| Crystal | Space group | Case | observed | Theory | Remark | Result |
|---|---|---|---|---|---|---|
| monoclinic Ga₆As₅Sb | Pm, no. 6 | - | - | r²SCAN+D3(BJ)-ATM | - | calculated widest gap near the Fermi level 0.502 eV; calculated gap between filled and empty levels 0.502 eV |
| monoclinic Cu₂CdGeS₂Te₂ | C2, no. 5 | substitutional Cl impurity at the Te site, on 1 of 8 sublattice sites | - | vdW-DF-C09 | - | calculated widest gap near the Fermi level 0.340 eV; calculated gap between filled and empty levels 0.000 eV |
| orthorhombic In₃GaAl₃As₇ | Imm2, no. 44 | neutral As-site vacancy (site 2 of 7), supercell size: 28 atoms | - | HSE | - | calculated widest gap near the Fermi level 0.535 eV; calculated gap between filled and empty levels 0.000 eV |
| rhombohedral Mg₃Zn₄S₅Se₂ | R3m, no. 160 | - | - | HSEsol | - | calculated widest gap near the Fermi level 2.861 eV; calculated gap between filled and empty levels 2.861 eV |
| orthorhombic Cs₂GeP₂ | Ibam, no. 72 | - | - | r²SCAN+D3(BJ)-ATM | - | calculated widest gap near the Fermi level 1.446 eV; calculated gap between filled and empty levels 1.446 eV |
| triclinic Lu₂V₂SeO₇ | P1, no. 1 | pair arrangement: intermediate | - | GGA-PBEsol | - | calculated widest gap near the Fermi level 1.307 eV; calculated gap between filled and empty levels 1.307 eV |
| alpha-V2O5 | Pmmn | Se substituting for O (1-fold site), 1 in 20 | undoped V2O5 (Pmmn): band gap = 2.1 eV | GW (G0W0@HSE06) | - | calculated widest gap near the Fermi level 3.086 eV; calculated gap between filled and empty levels 3.086 eV |
| tetragonal K₃CrO₈ | I-42m, no. 121 | - | - | M06-SX | - | calculated widest gap near the Fermi level 4.328 eV; calculated gap between filled and empty levels 4.328 eV; largest spin moment on one atom 1.653 μB |
| orthorhombic SrLaAgS₂Te | Cmcm, no. 63 | neutral S interstitial, supercell size: 36 atoms | - | HSE | - | calculated widest gap near the Fermi level 1.887 eV; calculated gap between filled and empty levels 1.887 eV |
| Ga2PSb | I-42d | Ge substituting for P, 1 in 10 | - | LDA | - | calculated widest gap near the Fermi level 0.504 eV; calculated gap between filled and empty levels 0.000 eV |
| trigonal SrSbAsO₆ | P312, no. 149 | neutral As interstitial, supercell size: 27 atoms | - | r²SCAN+rVV10 | - | calculated widest gap near the Fermi level 0.908 eV; calculated gap between filled and empty levels 0.908 eV |
| rhombohedral Be₂Zn₃S₃Se₂ | R3m, no. 160 | neutral Se-site vacancy (next to 4 Zn), supercell size: 70 atoms | - | r²SCAN | - | calculated widest gap near the Fermi level 2.836 eV; calculated gap between filled and empty levels 2.836 eV |
| rhombohedral Cd₂Hg₂SSe₃ | R3m, no. 160 | neutral Se-site vacancy (next to 1 Cd and 3 Hg), supercell size: 32 atoms | - | HSE | - | calculated widest gap near the Fermi level 0.787 eV; calculated gap between filled and empty levels 0.787 eV |
| monoclinic Cs₂Cd₂SPo₂ | C2/m, no. 12 | neutral Cd-site vacancy, supercell size: 28 atoms | - | PBEsol+D3(BJ) | doubtful: the moment doesn't fit the electron count, so bands are partly filled on this k-mesh | calculated widest gap near the Fermi level 0.859 eV; calculated gap between filled and empty levels 0.000 eV |
| hexagonal YH₂Cl | P6/mmm, no. 191 | substitutional Se impurity at the Cl site, 25% Se doping | - | HSEsol | doubtful: the moment doesn't fit the electron count, so bands are partly filled on this k-mesh | calculated widest gap near the Fermi level 0.951 eV; calculated gap between filled and empty levels 0.000 eV; net spin moment of the cell 0.778 μB; largest spin moment on one atom 0.408 μB |
| orthorhombic Al₄GeSiO₁₀ | Amm2, no. 38 | neutral O-site vacancy (site 5 of 6), supercell size: 48 atoms | - | AM05 | - | calculated widest gap near the Fermi level 3.868 eV; calculated gap between filled and empty levels 3.868 eV |